Calculated properties

- beta-Si3N4 in P63/m, Mg on Si's site next to Ti on Si's site, net spin 1 μB at charge -1 and 0 μB at charge -2: r2SCAN + one-dimensional multiphonon theory with HSE06 coupling (remark: from an extrapolated curve; near or past the s-wave limit, so it only shows fast capture; such values missed their lab check badly, and real capture can be far faster) direct non-radiative multiphonon capture cross-section for holes at 300 K, defect initially in charge state -2 2.5e-13 cm²
- bilayer of GaSe-type GaInS2 (S-In-Ga-S from the bottom) on PtSe2 in AbC AccA stacking, sites lettered from the bottom, anions in capitals, strained to a common lattice: rev-vdW-DF2 with spin-orbit coupling (remark: not checked against measurements) theoretical band gap 0.90 eV
- Ag in Fm-3m, interstitial C, under 1 bar each of CH4 and H2, if no compound forms: RPBE on rescaled r2SCAN geometries (remark: the same calculation in r2SCAN missed its lab check on heats of solution) log10 of the carbon solubility (atoms per host atom) at 100 °C -62.8, log10 of the carbon solubility (atoms per host atom) at 400 °C -32.3, log10 of the carbon solubility (atoms per host atom) at 800 °C -18.0
- polar orthorhombic HfO2 in Pca21, #29, vacancy–C complex (V_O–C_O), charge +2, at a 3-fold site of O, C1 symmetry, local vibrational mode: the only one, an asymmetric O-C-Hf stretch: r2SCAN (remark: its lab check passed, but had no case like this) change in harmonic wavenumber when the defect's carbon-12 atom is replaced by carbon-13 -25.2 cm⁻¹, harmonic wavenumber shift Δν for ¹⁸O-for-¹⁶O substitution at one oxygen atom 1.51 Å from the defect's carbon -11.5 cm⁻¹
- Cl-terminated Si0.5Ge0.5(100)-(2×1) (one Cl per dimer atom), N atom (bonded to 2 C and Hf; one of 3 alike) of intact adsorbed Hf(NMe2)4, coverage 0.82 per nm²: PBEsol ΔSCF on r2SCAN+rVV10 geometries (remark: not checked against measurements; one random arrangement of the alloy; at best metastable, as a reacted form is lower) N 1s binding energy shift relative to N bonded to 2 C and one Hf in gas-phase TDMAH 0.16 eV
- InP, vacancy–Mg complex (V_P–Mg_In), charge +2, atom: P with 1 Mg at 2.44 Å and 3 In at 2.53 to 2.57 Å, 2.4 Å from the defect: r2SCAN ground-state Bader charge of P -1.12 e, Δq_Bader(P) relative to the pristine bulk -0.30 e
- AlN, Ti–Mg complex (Ti_Al–Mg_Al), charge -1, spin 1/2, about Cs symmetry, nucleus: Ti with 4 N at 1.90 to 2.09 Å, part of the defect and with the most spin: PBEsol on HSE06 geometries (remark: transition-metal guests' couplings missed their lab check; the orbital term is left out, and may be large) A_dip(⁴⁷Ti) (A∥ = A_iso + 2A_dip) 13.7 MHz
- diamond-cubic Ge in Fd-3m, Ga on Ge's site next to S on Ge's site, at the measured lattice, charge 0, spin 1/2, about C3v symmetry, nucleus: Ga with 3 Ge at 2.43 Å and 1 S at 2.52 Å, part of the defect, 4.03 Å from the atom with the most spin: r2SCAN on HSE06 geometries (remark: the cell is far too small for this state; sensitive to the k-mesh) spin density integrated over the atom's Voronoi cell 0.011 electrons
- NH2 adsorbed on Ru(10-15) precovered with 1.2 dmpd per nm², 1.69 nm² cell, dmpd: 2,4-dimethylpentadienyl: rev-vdW-DF2 (remark: this method missed its lab check on clean surfaces; the clean surface's cell may differ in width) change in adsorption energy relative to the clean surface (positive = weaker binding) 0.19 eV
- amorphous InGaZnO4 of low density (5.24 g/cm³), O atom (bonded to 1 Ga and 2 Zn; 3.42 Å from the defect) at interstitial H (charge -1; as a hydroxyl; nearest metals Zn at 2.6 Å, In at 2.7 Å, Ga at 3.4 Å, Ga at 3.5 Å and Zn at 3.6 Å): HSE06 on r2SCAN geometries (remark: such values missed their lab check; a learned potential made the glass; metals trap two of the electrons, and in HSE06 such forms are almost never as stable as charge +1; includes a lasting rearrangement of the glass) ¹⁷O quadrupolar coupling constant C_Q 5.29 MHz
- aq. reaction producing GeF(OH) + Ge(OH)2 from HF + Ge(OH)(OGeOH), undissociated molecules at 1 mol/L in pure water, no explicit solvent: ωB97M-V/C-PCM//B3LYP-D4 (remark: checked against only a few measurements) Gibbs free energy change for the reaction at 25 °C -30.8 kJ/mol
- Rh(111)-supported Nb2 cluster, lowest form found, unreacted with the surface: PBEsol (remark: the same calculation in r2SCAN+rVV10 missed its lab check; the program warned about an electronic state) binding energy per atom relative to free atoms (positive = bound) 7.47 eV
- aqueous conversion of [Zr(C7H3NO4)(OH)2(H2O)2] (pentagonal bipyramidal, singlet, ligand bound by 2 carboxyl O and 1 ring N) to [Zr(C7H3NO4)(OH)2(H2O)3] (dodecahedral, singlet, ligand bound by 2 carboxyl O and 1 ring N), balanced by liquid water; ligand, in any protonation state: dipicolinate: r2SCAN-D4/SMD//B3LYP-D4 with no outer waters (remark: not checked against measurements) ΔG⦵ at 25 °C 18.7 kJ/mol
- amorphous In-Ga oxide (In:Ga = 1:5), O atom (bonded to 3 Ga; 2.68 Å from the defect) at an O vacancy holding one H (charge +1; as H on metal; the missing O was bonded to 1 In and 2 Ga; nearest metals Ga at 1.6 Å, In at 2.3 Å, Ga at 2.7 Å, Ga at 2.9 Å and Ga at 3.2 Å): r2SCAN (remark: such values missed their lab check; a learned potential made the glass; includes a lasting rearrangement of the glass) ¹⁷O quadrupolar coupling constant C_Q 4.08 MHz, quadrupolar asymmetry parameter η_Q 0.21
- amorphous mixed oxide of indium, gallium and zinc in the atomic proportions 3:1:1, In atom (with a share of the trapped electrons; neighbours O at 2.01, 2.15, 2.17 and 2.36 Å; nearest metal Ga at 2.63 Å; 1.63 Å from the defect) at an O vacancy with one H 4.0 Å away (charge -1; as H on metal; the missing O was bonded to 2 In and 2 Zn; the metals nearest to the vacant site are Ga at 1.6 Å, In at 1.6 Å, Zn at 2.1 Å, Ga at 3.2 Å and Zn at 3.4 Å): r2SCAN (remark: a learned potential made the glass; it may ionize in a larger cell; metals trap two of the electrons, and in HSE06 such forms are almost never as stable as charge +1) sphere-projected s population difference for the same atom (defective minus defect-free) 0.09
- SiH2I2* → SiHI2* + H* on F-precovered, Si-terminated NbSi2(10-12) (16.3 F/nm²), 1.53 nm² cell: harmonic transition-state theory on r2SCAN+rVV10//rev-vdW-DF2 (remark: the same calculation in rev-vdW-DF2 missed its lab check on clean surfaces' barriers; the surface itself rearranges; it may split as it lands; the layer has a lower arrangement that the search missed; the layer rearranges into a higher form than its reference, and a lower one may exist; may include a further rebuilding of the surface; only an estimate, as no saddle converged) log10 of the forward rate constant in s⁻¹ at 200 °C -10.8, log10 of the forward rate constant in s⁻¹ at 300 °C -6.6, log10 of the forward rate constant in s⁻¹ at 400 °C -3.7
- protonolysis of SiH2(N(CH3)2)(NH2) by NH3 in the gas phase, yielding SiH(N(CH3)2)(NH2)2 and H2: ωB97X-D3(BJ) distance between the newly bonded Si and N atoms in the first product 1.72 Å, MBO of the newly formed Si–N bond in product 1 1.21, q_Si (Hirshfeld, product 1) 0.42 e, length of the new H-H bond in the second product 0.76 Å, MBO(H–H) for the new bond in product 2 1.00
- parallel bilayer of GaSe-type InS on ZrSe2 midway between AbC AbbA and AbC BccB stacking, sites lettered from the bottom, anions in capitals, strained to a common lattice: rev-vdW-DF2 (remark: not checked against measurements) electrostatic potential jump from the vacuum below to the vacuum above -13.9 mV
- α-cristobalite SiO2(101) with 2.4 OSiMe3 and 2.4 OH per nm², N atom (in a molecule with no bond to the surface; bonded to 2 C) of intact adsorbed 1,2,4-triazole, coverage 0.61 per nm²: PBEsol ΔSCF on r2SCAN+rVV10 geometries (remark: its lab check passed, but had no case like this; one of several forms of this termination) N 1s binding energy (referenced to the vacuum level of the adsorbate-free surface, calibrated to one measured line) 404.09 eV
- (Mg, Nb) co-doped monoclinic Hf0.5Zr0.5O2 (P21/c) with 6.25% Mg and 12.5% Nb on the cation sites, stress-free, one quasi-random Hf13Zr13Nb4Mg2O64 cell: HSE06 orientationally averaged static dielectric constant, clamped cell 19.6, smallest principal component of the clamped static dielectric tensor 16.3, intermediate principal static dielectric constant at constant strain 20.2, highest principal static relative permittivity at constant strain 22.2
- oxygen vacancy near the interface of a HfO2/SiO2 bilayer on (001)-oriented Si0.75Ge0.25 strained to the lattice parameter of Si, 2.5 Å into the amorphous SiO2 from interface 1, the upper (001) face of Si0.75Ge0.25 against SiO2, at a site bonded to 2 Si: HSE06 (remark: one site in one model; one charge is only metastable; this method missed its lab check) defect transition level (+2/+1) above E_V of Si0.75Ge0.25 -0.21 eV, (+2/+1) charge transition level below the CBM of Si0.75Ge0.25 1.12 eV, thermodynamic charge-state transition energy (+2/+1) measured from the valence band top of amorphous SiO2 3.82 eV, (+2/+1) charge transition level below the CBM of amorphous SiO2 3.65 eV, thermodynamic charge-state transition energy (+2/+1) measured from the valence band top of amorphous HfO2 3.24 eV, (+2/+1) charge transition level below the CBM of amorphous HfO2 2.31 eV
- B3-type GaN with cation-site occupancies of 16.7% Zn and 16.7% Ge, stress-free, one quasi-random Ga32Zn8Ge8N48 cell: r2SCAN (remark: not checked against measurements) unit-cell parameter a 4.503 Å
- wurtzite ZnO in P63mc, Ag on Zn's site, charge -1, no free-carrier scattering, 1e20 defects/cm³: r2SCAN + T-matrix and Boltzmann transport (remark: this method missed its lab check on dopants that give free carriers; the defect's scattering is probably a little low; rough, as an atom is too loosely held to be harmonic) mean defect scattering rate of 1.5 THz phonons 61 ns⁻¹, mean defect scattering rate of 2 THz phonons 28 ns⁻¹, mean defect scattering rate of 3 THz phonons 65 ns⁻¹, mean defect scattering rate of 4 THz phonons 62 ns⁻¹
- amorphous In-Zn-O with In:Zn = 5:1, Zn atom (bonded to 4 O; 3.00 Å from the defect) at an O vacancy holding two H (charge 0; as two H on metals; the missing O was bonded to 3 In; nearest metals In at 2.0 Å, In at 2.1 Å, In at 2.2 Å, In at 3.3 Å and Zn at 3.3 Å): r2SCAN (remark: not checked against measurements; a learned potential made the glass; with the core hole its sign may differ) initial-state ΔBE(Zn 1s) vs. the Zn mean in the defect-free film 0.35 eV, initial-state chemical shift of the Zn 1s XPS binding energy from the same atom's defect-free value 0.30 eV
- LaF3 (0001) surface, reaction La(NH2)* + F* + NH3(g) → La(NH2)2* + HF(g) at a top La atom (originally bonded to 9 F), 1.33 nm² cell: r2SCAN+rVV10 (remark: not checked against measurements; a state may be metastable) reaction energy of the ligand uptake step 1.69 eV
- Si-terminated hexagonal MoSi2(10-11) with adsorbed PH3: RPBE//rev-vdW-DF2 (remark: the same calculation in rev-vdW-DF2 missed its lab check on binding energies) Gibbs free energy change on adsorption (harmonic) at 200 °C and 10 Pa 0.82 eV, Gibbs free energy change on adsorption (harmonic) at 300 °C and 10 Pa 1.06 eV, Gibbs free energy change on adsorption (harmonic) at 400 °C and 10 Pa 1.30 eV
- CoSi in P213, #198, free-standing (111) nanofilm (thickness 1.77 nm), 28 atomic layers, unlike faces with the top one Co-terminated and cut 0.71 Å above the next Si layer, 300 K, current along [10-1]: PBEsol on rescaled r2SCAN geometries (remark: not checked against measurements; functionals differ widely on its moments) ballistic conductance per unit width 3.97 G₀/nm, ballistic conductance per unit area 0.174 ×10¹⁵ S/m², Sharvin conductance per unit area relative to the bulk value 2.28, ratio of electrical conductivity to that of the bulk for a common constant relaxation time 1.47, relative contribution of the majority spin channel to the total ballistic conductance 37 %
- m-ZrO2, Ta–Sr complex (Ta_Zr–Sr_Zr), charge 0, spin 1/2, about C1 symmetry, nucleus: Sr with 7 O at 2.33 to 2.47 Å, part of the defect, 2.38 Å from the atom with the most spin: HSE06 (remark: this charge is never the stable one) spin density integrated over the atom's Voronoi cell 0.017 electrons, atomic s spin population ρ_s (PAW sphere) 0.007 electrons, l = 1 component of the spin population in the atom's PAW sphere 0.009 electrons, atomic d spin population ρ_d (PAW sphere) 0.009 electrons, f component of the site's PAW-sphere spin magnetisation 0.002 electrons
- the reaction Ir(C2H4)2(acac)* + O* → Ir(C2H4)2* + CH3C(O)2CHC(CH3)O* on Ir(100), acac: acetylacetonate: harmonic transition-state theory on optB88-vdW//rev-vdW-DF2 (remark: the same calculation in rev-vdW-DF2 missed its lab check on barriers; the path may rise further; only an estimate, as no saddle converged) log10 of the forward rate constant in site⁻¹ s⁻¹ at 200 °C and unit coverages 3.4, log10 of the forward rate constant in site⁻¹ s⁻¹ at 300 °C and unit coverages 5.2, log10 of the forward rate constant in site⁻¹ s⁻¹ at 400 °C and unit coverages 6.4
- amorphous mixed oxide of indium, gallium and zinc in the atomic proportions 2:2:1, O atom (of a hydroxyl; neighbours In at 2.17 Å (which has 5 O), In at 2.28 Å (6 O); H at 0.970 Å; 0.97 Å from the defect) at interstitial H (charge -1; as a hydroxyl; nearest metals In at 2.6 Å, Ga at 2.7 Å, In at 2.8 Å, Ga at 2.8 Å and In at 2.8 Å): r2SCAN ΔSCF (remark: a learned potential made the glass; metals trap two of the electrons, and in HSE06 such forms are almost never as stable as charge +1; includes a lasting rearrangement of the glass; without the cell's charged background, about 0.2 eV higher per unit of positive charge) O 1s core-level shift (CLS) from the mean O binding energy in the pristine film 0.80 eV
- ordered Mg0.75Cd0.25Te in P-43m, #215, Si substitutional on Te, an ordered alloy: r2SCAN+rVV10 with HSE06 band edges (remark: spin-orbit coupling matters here, and is left out; a charge may not be stable; an unsure finite-size correction; the host's gap may be too narrow) E(+4/+2) - E_VBM 0.22 eV, E_CBM - E(+4/+2) 2.54 eV
- amorphous In-Zn-O with In:Zn = 1:1, O atom (bonded to 3 In and 1 Zn at 1.94 to 2.24 Å), defect-free, quenched sample 6: HSE06 on r2SCAN geometries (remark: such values missed their lab check; a learned potential made the glass) ¹⁷O quadrupolar coupling constant C_Q 2.64 MHz